DFT results

(10-10) α-quartz SiO$_{2}$ bearing 7.6 vicinal OH groups per nm², etch step (*O)3Si(OH) + HCl(g) → (*O)2SiCl(OH) + *OH (HCl breaking the Si-O back bond), 1.31 nm² surface cell; r2SCAN+rVV10 (remark: charges from the smooth valence density); total Bader charge Q of the gas-derived atoms in the TS structure -0.05 e; Bader charge summed over all atoms from the incoming gas in the adsorbed-product configuration -0.06 e
clean α-Al$_{2}$O$_{3}$(1-102) surface, etch step CH2F2(g) → CH2F (on 1 Al and 1 O) + F (on 1 Al) (CH2F2 breaking its C-F bond), 1.22 nm² surface cell; r2SCAN+rVV10 (remark: charges from the smooth valence density); total Bader charge Q of the gas-derived atoms in the TS structure -0.17 e; Bader charge summed over all atoms from the incoming gas in the adsorbed-product configuration -0.30 e
clean m-HfO$_{2}$(-111), reaction H2 → H* + H* (dissociative adsorption), 1.31 nm² supercell; r2SCAN+rVV10 (remark: charges from the smooth valence density); Bader net charge of the atoms supplied by the gas, at the transition state -0.03 e; Σq_Bader over the gas-derived atoms, products adsorbed 0.07 e
(0001)-oriented β-Si$_{3}$N$_{4}$ capped with Cl and NH at respective areal densities of 6.0 and 6.0 per nm², etch step (*N)2(*NH)SiCl + HCl(g) → (*N)(*NH)SiCl2 + *NH (HCl breaking the Si-N back bond (to *N)), 1.50 nm² surface cell; r2SCAN+rVV10 (remark: the saddle covers only a later part of the step; the saddle may be that of another motion; charges from the smooth valence density); total Bader charge Q of the gas-derived atoms in the TS structure -0.28 e
unpassivated AlN(10-10) surface, etch step *AlCl + Cl2(g) → *AlCl-Cl + Cl (on 1 Al), where Cl is shared with Al (Cl2 splitting its Cl-Cl bond; once the site has reacted with 1 Cl2), 0.93 nm² surface cell; r2SCAN+rVV10 (remark: the saddle covers only a later part of the step; charges from the smooth valence density); total Bader charge Q of the gas-derived atoms in the TS structure -1.61 e
In$_{2}$O$_{3}$(111) (bixbyite, fluorinated, 3.4 bridging F/nm²), etch step *InF + HF(g) → *InF-F + H (on 1 O) (HF splitting its H-F bond), at a site with one In that starts bonded to O at 2.15, O at 2.16, O at 2.20, O at 2.25, O at 2.27 and F at 2.28 Å, 1.78 nm² cell; r2SCAN+rVV10 (remark: charges from the smooth valence density); Bader charge summed over all atoms from the incoming gas in the adsorbed-product configuration -0.06 e
clean AlAs(110), reaction SbH3(g) → SbH2* + H* (dissociative adsorption; SbH2 goes to the Al atom and H to the As atom) at two bonded surface atoms (bare Al and bare As), 1.36 nm² cell; r2SCAN+rVV10 (remark: charges from the smooth valence density); Bader net charge of the atoms supplied by the gas, at the transition state -0.57 e; Σq_Bader over the gas-derived atoms, products adsorbed -0.82 e